First-principles data

Crystal, Case, Theory, Remark, Result
solid Ca(C13H22N)2 (C13H22N has SMILES Cc1c(C)c(CCN(C)C)[c-](C)c1C), "molecular crystal, space group R-3c, 6 formula units per primitive cell, hypothetical packing copied from the Ba analogue", r2SCAN+rVV10//rev-vdW-DF2, the same calculation in rev-vdW-DF2 missed its lab check on differences between like compounds, "static energy of sublimation ΔE_sub, phonons and molecular vibrations excluded 164.4 kJ/mol; enthalpy of sublimation at 298 K, estimated as the static sublimation energy minus 2RT 159.5 kJ/mol"
solid Lu(C10H10F7O2)3(bipy) (C10H10F7O2 has SMILES CC(C)(C)C(=O)C=C([O-])C(F)(F)C(F)(F)C(F)(F)F), "molecular crystal, space group P21/c, 4 formula units per primitive cell, hypothetical packing copied from the Dy analogue", r2SCAN+rVV10//rev-vdW-DF2, the same calculation in rev-vdW-DF2 missed its lab check on differences between like compounds, "static energy of sublimation ΔE_sub, phonons and molecular vibrations excluded 222.3 kJ/mol; enthalpy of sublimation at 298 K, estimated as the static sublimation energy minus 2RT 217.4 kJ/mol"
solid Ga(C7H14NOS)3 (C7H14NOS has SMILES CC(C)N(C(=O)[S-])C(C)C), "molecular crystal, space group P-1, 2 formula units per primitive cell, hypothetical packing copied from the In analogue", r2SCAN+rVV10//rev-vdW-DF2, the same calculation in rev-vdW-DF2 missed its lab check on differences between like compounds; the molecule's bonding changes as it leaves the crystal, "static energy of sublimation ΔE_sub, phonons and molecular vibrations excluded 176.8 kJ/mol; ΔH_subl at T = 298 K 173.1 kJ/mol"
solid Cr(C4H6)(CO)4 (C4H6 has SMILES C=CC=C), "molecular crystal, space group P-1, 2 formula units per primitive cell", rev-vdW-DF2, this method missed its lab check on differences between like compounds; this functional's sublimation energies depend on the pseudopotentials, "static energy of sublimation ΔE_sub, phonons and molecular vibrations excluded 85.6 kJ/mol; ΔH_subl at T = 298 K 80.0 kJ/mol; energy cost of breaking up the lattice into free molecules without geometry relaxation 87.6 kJ/mol; ΔE_relax (isolated molecule, crystal geometry → optimized geometry) -2.0 kJ/mol"
solid Os(C7H7O)(C5H5) (C7H7O has SMILES CC([O-])=C1C=CC=C1), "molecular crystal, space group P21/c, 4 formula units per primitive cell, hypothetical packing copied from the Ru analogue", r2SCAN-D4//rev-vdW-DF2, the same calculation in rev-vdW-DF2 missed its lab check on differences between like compounds, "static energy of sublimation ΔE_sub, phonons and molecular vibrations excluded 107.4 kJ/mol; ΔH_subl at T = 298 K 101.0 kJ/mol; D4 contribution to ΔE_sub (static) 58.5 kJ/mol"
the sublimation 1/2 Al2(C11H21N3Si2)2(Me)2(s) → AlC12H24N3Si2(g) (C11H21N3Si2 has SMILES C[Si](C)(C)N=c1cccc([N-][Si](C)(C)C)[n-]1), "molecular crystal, space group P21/c, 4 formula units per primitive cell", r2SCAN+rVV10//rev-vdW-DF2, the same calculation in rev-vdW-DF2 missed its lab check on differences between like compounds, "static energy of sublimation ΔE_sub, phonons and molecular vibrations excluded 342.0 kJ/mol; enthalpy of sublimation at 298 K, estimated as the static sublimation energy minus 2RT 337.1 kJ/mol"
solid Pd(C11H11N2)(acac) (C11H11N2 has SMILES Cc1cc(C)c(-c2ccccn2)[n-]1), "molecular crystal, space group P21/c, 8 formula units per primitive cell", PBE0-D4//rev-vdW-DF2, the same calculation in rev-vdW-DF2 missed its lab check on differences between like compounds, "static energy of sublimation ΔE_sub, phonons and molecular vibrations excluded 140.8 kJ/mol; enthalpy of sublimation at 298 K, estimated as the static sublimation energy minus 2RT 135.9 kJ/mol; D4 contribution to ΔE_sub (static) 148.0 kJ/mol"
sublimation Yb2(dme)2(C3HF6O)6(s) → Yb2(dme)2(C3HF6O)6(g) (C3HF6O has SMILES [O-]C(C(F)(F)F)C(F)(F)F), "molecular crystal, space group P21/c, 2 formula units per primitive cell, an ordered model of a disordered crystal", rev-vdW-DF2, this method missed its lab check on differences between like compounds; this functional's sublimation energies depend on the pseudopotentials, "static energy of sublimation ΔE_sub, phonons and molecular vibrations excluded 179.6 kJ/mol; enthalpy of sublimation at 298 K, estimated as the static sublimation energy minus 2RT 174.6 kJ/mol; energy cost of breaking up the lattice into free molecules without geometry relaxation 188.8 kJ/mol; ΔE_relax (isolated molecule, crystal geometry → optimized geometry) -9.2 kJ/mol"
sublimation 1/2 Mg2(C8H17N2)4(s) → MgC16H34N4(g) (C8H17N2 has SMILES CC[N-]C(C)=NC(C)(C)C), "molecular crystal, space group P21/c, 4 formula units per primitive cell, an ordered model of a disordered crystal", r2SCAN-D4//rev-vdW-DF2, the same calculation in rev-vdW-DF2 missed its lab check on differences between like compounds, "static energy of sublimation ΔE_sub, phonons and molecular vibrations excluded 132.6 kJ/mol; enthalpy of sublimation at 298 K, estimated as the static sublimation energy minus 2RT 127.7 kJ/mol"
solid Ta(iPr-guan)(C5Me5)(NtBu), "molecular crystal, space group P21/c, 4 formula units per primitive cell", r2SCAN-D4//rev-vdW-DF2, the same calculation in rev-vdW-DF2 missed its lab check on differences between like compounds, "static energy of sublimation ΔE_sub, phonons and molecular vibrations excluded 117.1 kJ/mol; enthalpy of sublimation at 298 K, estimated as the static sublimation energy minus 2RT 112.1 kJ/mol; D4 contribution to ΔE_sub (static) 84.9 kJ/mol"
solid Ni(C9H21Si2)2 (C9H21Si2 has SMILES C[Si](C)(C)C=C[CH-][Si](C)(C)C), "molecular crystal, space group P21/c, 4 formula units per primitive cell, an ordered model of a disordered crystal", PBE0-D4//rev-vdW-DF2, the same calculation in rev-vdW-DF2 missed its lab check on differences between like compounds, "static energy of sublimation ΔE_sub, phonons and molecular vibrations excluded 111.0 kJ/mol; enthalpy of sublimation at 298 K, estimated as the static sublimation energy minus 2RT 106.0 kJ/mol; D4 contribution to ΔE_sub (static) 131.2 kJ/mol"
the sublimation Ir2(cod)2Cl2(s) → Ir2(cod)2Cl2(g), "molecular crystal, space group Pbca, 8 formula units per primitive cell", PBE0-D4//rev-vdW-DF2, the same calculation in rev-vdW-DF2 missed its lab check on differences between like compounds, "static energy of sublimation ΔE_sub, phonons and molecular vibrations excluded 128.1 kJ/mol; enthalpy of sublimation at 298 K, estimated as the static sublimation energy minus 2RT 123.1 kJ/mol; D4 contribution to ΔE_sub (static) 148.2 kJ/mol"
solid Os(C5Me5)H5, "molecular crystal, space group P21212, 4 formula units per primitive cell", rev-vdW-DF2, this method missed its lab check on differences between like compounds; this functional's sublimation energies depend on the pseudopotentials, "static energy of sublimation ΔE_sub, phonons and molecular vibrations excluded 96.4 kJ/mol; ΔH_subl at T = 298 K 90.8 kJ/mol; energy cost of breaking up the lattice into free molecules without geometry relaxation 99.1 kJ/mol; ΔE_relax (isolated molecule, crystal geometry → optimized geometry) -2.7 kJ/mol"
W(C5H4tBu)2Cl2 crystal, "molecular crystal, space group P21, hypothetical packing copied from the Mo analogue", r2SCAN+rVV10//rev-vdW-DF2, the same calculation in rev-vdW-DF2 missed its lab check on differences between like compounds, "static energy of sublimation ΔE_sub, phonons and molecular vibrations excluded 151.4 kJ/mol; ΔH_subl at T = 298 K 146.2 kJ/mol"
solid La(C5H4SiMe3)3 (C5H4SiMe3 has SMILES C[Si](C)(C)c1cc[cH-]c1), "molecular crystal, space group Pbca, 8 formula units per primitive cell", r2SCAN-D4//rev-vdW-DF2, the same calculation in rev-vdW-DF2 missed its lab check on differences between like compounds, "static energy of sublimation ΔE_sub, phonons and molecular vibrations excluded 127.7 kJ/mol; enthalpy of sublimation at 298 K, estimated as the static sublimation energy minus 2RT 122.7 kJ/mol; D4 contribution to ΔE_sub (static) 95.4 kJ/mol"
solid Cr(C5H7O3)3 (C5H7O3 has SMILES COC(=O)C=C(C)[O-]), "molecular crystal, space group P-1, 2 formula units per primitive cell, hypothetical packing copied from the Al analogue", rev-vdW-DF2, this method missed its lab check on differences between like compounds; this functional's sublimation energies depend on the pseudopotentials, "static energy of sublimation ΔE_sub, phonons and molecular vibrations excluded 143.5 kJ/mol; ΔH_subl at T = 298 K 138.4 kJ/mol; energy cost of breaking up the lattice into free molecules without geometry relaxation 151.3 kJ/mol; ΔE_relax (isolated molecule, crystal geometry → optimized geometry) -7.8 kJ/mol"
sublimation 1/2 Fe2(hmds)2(NHtBu)2(s) → FeC10H28N2Si2(g), "molecular crystal, space group P21/c, 2 formula units per primitive cell, an ordered model of a disordered crystal", r2SCAN+rVV10//rev-vdW-DF2, "the same calculation in rev-vdW-DF2 missed its lab check on differences between like compounds; the crystal's bond lengths may be wrong, to judge by measurements", "static energy of sublimation ΔE_sub, phonons and molecular vibrations excluded 206.5 kJ/mol; enthalpy of sublimation at 298 K, estimated as the static sublimation energy minus 2RT 201.6 kJ/mol"
solid Fe(C16H28P)2 (C16H28P has SMILES CCCc1[p-]c(CCC)c(CCC)c1CCC), "molecular crystal, space group P21/c, 4 formula units per primitive cell, an ordered model of a disordered crystal", rev-vdW-DF2, this method missed its lab check on differences between like compounds; this functional's sublimation energies depend on the pseudopotentials, "static energy of sublimation ΔE_sub, phonons and molecular vibrations excluded 181.8 kJ/mol; enthalpy of sublimation at 298 K, estimated as the static sublimation energy minus 2RT 176.8 kJ/mol; energy cost of breaking up the lattice into free molecules without geometry relaxation 193.1 kJ/mol; ΔE_relax (isolated molecule, crystal geometry → optimized geometry) -11.3 kJ/mol"
sublimation 1/2 Er2(OtBu)2(C5H5)4(s) → ErC14H19O(g), "molecular crystal, space group P21/c, 2 formula units per primitive cell", r2SCAN-D4//rev-vdW-DF2, the same calculation in rev-vdW-DF2 missed its lab check on differences between like compounds, "static energy of sublimation ΔE_sub, phonons and molecular vibrations excluded 172.9 kJ/mol; ΔH_subl at T = 298 K 163.5 kJ/mol"
solid Co(C6H12N3OS)3 (C6H12N3OS has SMILES CN(C)C(=O)N=C([S-])N(C)C), "molecular crystal, space group P21/c, 4 formula units per primitive cell", PBE0-D4//rev-vdW-DF2, the same calculation in rev-vdW-DF2 missed its lab check on differences between like compounds, "static energy of sublimation ΔE_sub, phonons and molecular vibrations excluded 185.3 kJ/mol; enthalpy of sublimation at 298 K, estimated as the static sublimation energy minus 2RT 180.3 kJ/mol; D4 contribution to ΔE_sub (static) 191.1 kJ/mol"
solid B3S3Br3 (SMILES BrB1SB(Br)SB(Br)S1), "molecular crystal, space group P21/c, 4 formula units per primitive cell", r2SCAN+rVV10//rev-vdW-DF2, the same calculation in rev-vdW-DF2 missed its lab check on differences between like compounds, "static energy of sublimation ΔE_sub, phonons and molecular vibrations excluded 89.1 kJ/mol; ΔH_subl at T = 298 K 84.5 kJ/mol"
the sublimation 1/2 In2(C4H7O3)2(Me)4(s) → InC6H13O3(g) (C4H7O3 has SMILES COC(=O)C(C)[O-]), "molecular crystal, space group P1, 1 formula unit per primitive cell", r2SCAN+rVV10//rev-vdW-DF2, the same calculation in rev-vdW-DF2 missed its lab check on differences between like compounds, "static energy of sublimation ΔE_sub, phonons and molecular vibrations excluded 144.5 kJ/mol; ΔH_subl at T = 298 K 138.7 kJ/mol"
solid-to-gas transition of Ni2(C8H20O4Sb)4, "molecular crystal, space group P-1, 1 formula unit per primitive cell", PBE0-D4//rev-vdW-DF2, the same calculation in rev-vdW-DF2 missed its lab check on differences between like compounds, "static energy of sublimation ΔE_sub, phonons and molecular vibrations excluded 221.5 kJ/mol; enthalpy of sublimation at 298 K, estimated as the static sublimation energy minus 2RT 216.5 kJ/mol; D4 contribution to ΔE_sub (static) 252.0 kJ/mol"
"solid Ti(C17H29)(C7H7) (C17H29 has SMILES CC(C)(C)c1cc(C(C)(C)C)[c-](C(C)(C)C)c1, C7H7 has SMILES C1=CC=C[CH-]C=C1)", "molecular crystal, space group P21/c, 4 formula units per primitive cell, hypothetical packing copied from the Zr analogue", r2SCAN+rVV10//rev-vdW-DF2, the same calculation in rev-vdW-DF2 missed its lab check on differences between like compounds, "static energy of sublimation ΔE_sub, phonons and molecular vibrations excluded 130.7 kJ/mol; enthalpy of sublimation at 298 K, estimated as the static sublimation energy minus 2RT 125.7 kJ/mol"
solid Os(cod)(C7H7F) (C7H7F has SMILES Cc1ccc(F)cc1), "molecular crystal, space group P21/c, 4 formula units per primitive cell, hypothetical packing copied from the Ru analogue, an ordered model of a disordered crystal", rev-vdW-DF2, this method missed its lab check on differences between like compounds; this functional's sublimation energies depend on the pseudopotentials, "static energy of sublimation ΔE_sub, phonons and molecular vibrations excluded 113.0 kJ/mol; ΔH_subl at T = 298 K 107.7 kJ/mol; energy cost of breaking up the lattice into free molecules without geometry relaxation 114.7 kJ/mol; ΔE_relax (isolated molecule, crystal geometry → optimized geometry) -1.6 kJ/mol"
sublimation 1/2 Ga2(CH2SiMe3)4(dmae)2(s) → GaC12H32NOSi2(g) (CH2SiMe3 has SMILES C[Si](C)(C)[CH2-]), "molecular crystal, space group C2/c, 2 formula units per primitive cell, hypothetical packing copied from the In analogue", r2SCAN+rVV10//rev-vdW-DF2, the same calculation in rev-vdW-DF2 missed its lab check on differences between like compounds, "static energy of sublimation ΔE_sub, phonons and molecular vibrations excluded 130.3 kJ/mol; enthalpy of sublimation at 298 K, estimated as the static sublimation energy minus 2RT 125.4 kJ/mol"
solid Cr(tmeda)(BH4)2, "molecular crystal, space group C2/c, 2 formula units per primitive cell", r2SCAN-D4//rev-vdW-DF2, the same calculation in rev-vdW-DF2 missed its lab check on differences between like compounds, "static energy of sublimation ΔE_sub, phonons and molecular vibrations excluded 149.3 kJ/mol; ΔH_subl at T = 298 K 142.7 kJ/mol; D4 contribution to ΔE_sub (static) 54.5 kJ/mol"
solid Fe(C20H28) (C20H28 has SMILES CC(C)(C)C([c-]1cccc1)C([c-]1cccc1)C(C)(C)C), "molecular crystal, space group C2, 3 formula units per primitive cell, an ordered model of a disordered crystal", PBE0-D4//rev-vdW-DF2, the same calculation in rev-vdW-DF2 missed its lab check on differences between like compounds, "static energy of sublimation ΔE_sub, phonons and molecular vibrations excluded 94.9 kJ/mol; enthalpy of sublimation at 298 K, estimated as the static sublimation energy minus 2RT 90.0 kJ/mol; D4 contribution to ΔE_sub (static) 108.4 kJ/mol"
solid Cr(hmds)2(tmeda), "molecular crystal, space group C2/c, 4 formula units per primitive cell", r2SCAN+rVV10//rev-vdW-DF2, the same calculation in rev-vdW-DF2 missed its lab check on differences between like compounds, "static energy of sublimation ΔE_sub, phonons and molecular vibrations excluded 158.9 kJ/mol; enthalpy of sublimation at 298 K, estimated as the static sublimation energy minus 2RT 154.0 kJ/mol"
solid Ni(C11H17O2)2 (C11H17O2 has SMILES C=CCCCCC(C(C)=O)=C(C)[O-]), "molecular crystal, space group P2/c, 2 formula units per primitive cell", rev-vdW-DF2, this method missed its lab check on differences between like compounds; this functional's sublimation energies depend on the pseudopotentials, "static energy of sublimation ΔE_sub, phonons and molecular vibrations excluded 195.1 kJ/mol; enthalpy of sublimation at 298 K, estimated as the static sublimation energy minus 2RT 190.1 kJ/mol; energy cost of breaking up the lattice into free molecules without geometry relaxation 201.9 kJ/mol; ΔE_relax (isolated molecule, crystal geometry → optimized geometry) -6.9 kJ/mol"
solid Fe(C17H23)2 (C17H23 has SMILES CC(C)(C)c1c[c-](C(C)(C)C)c2ccccc12), "molecular crystal, space group P21/c, 4 formula units per primitive cell", r2SCAN-D4//rev-vdW-DF2, the same calculation in rev-vdW-DF2 missed its lab check on differences between like compounds, "static energy of sublimation ΔE_sub, phonons and molecular vibrations excluded 131.3 kJ/mol; enthalpy of sublimation at 298 K, estimated as the static sublimation energy minus 2RT 126.4 kJ/mol; D4 contribution to ΔE_sub (static) 99.8 kJ/mol"
solid Ni(thd)2(tmeda), "molecular crystal, space group P21/c, 4 formula units per primitive cell", r2SCAN-D4//rev-vdW-DF2, the same calculation in rev-vdW-DF2 missed its lab check on differences between like compounds, "static energy of sublimation ΔE_sub, phonons and molecular vibrations excluded 122.1 kJ/mol; enthalpy of sublimation at 298 K, estimated as the static sublimation energy minus 2RT 117.2 kJ/mol; D4 contribution to ΔE_sub (static) 93.1 kJ/mol"